Formula  System  Theory  Remark  Enthalpy relative to the separated reactants at 298 K [kJ mol⁻¹]
reactant complex of the gas-phase ligand exchange Mo(CH2CHCH2)Cp(CO)2 + Al(C2H5)3 → Mo(C2H5)Cp(CO)2 + Al(CH2CHCH2)(C2H5)2  singlet spin state  ωB97M-V//ωB97X-D3(BJ)  not checked against measurements  -36.0
WO(OH)₂F₂···H₂O precursor complex on the gas-phase protolysis pathway to WO(OH)₃F + HF  singlet spin state  ωB97M-V//ωB97X-D3(BJ)  not checked against measurements  -63.5
encounter complex for gas-phase conversion of VOCl₃ and AlH(CH₃)₂ into VH(O)Cl₂ and Al(CH₃)₂Cl by ligand exchange  singlet spin state  r²SCAN-D4//ωB97X-D3(BJ)  not checked against measurements  -87.0
BBr₃···(CH₃)₂NNH₂ precursor complex on the gas-phase protolysis pathway to BBr₂NHN(CH₃)₂ + HBr  singlet spin state  PW6B95-D3(BJ)//ωB97X-D3(BJ)  not checked against measurements  -135.7
precursor complex for gas-phase protolysis, Ti(CH₃CH(CH₃)O)4 + N₂H₄ → Ti(CH₃CH(CH₃)O)3(NH₂NH) + CH₃CH(CH₃)OH  singlet spin state  ωB97M-V//ωB97X-D3(BJ)  not checked against measurements  -58.1
exit-channel complex of the gas-phase TiF₄ + SiCl(CH₃)₃ → TiClF₃ + SiF(CH₃)₃ ligand exchange  singlet spin state  PBE0-D3(BJ)//ωB97X-D3(BJ)  not checked against measurements  -37.9
encounter complex for gas-phase conversion of RuCl₄ and SiH(CH₃)₃ into RuHCl₃ and SiCl(CH₃)₃ by ligand exchange  singlet spin state  PW6B95-D3(BJ)//ωB97X-D3(BJ)  not checked against measurements; a ground state's spin is unsure  -47.5
the reactant complex of the gas-phase ligand exchange MoH2Cp2 + Al(N(CH3)2)3 → MoH(N(CH3)2)Cp2 + AlH(N(CH3)2)2  singlet  PW6B95-D3(BJ)//ωB97X-D3(BJ)  not checked against measurements  -65.2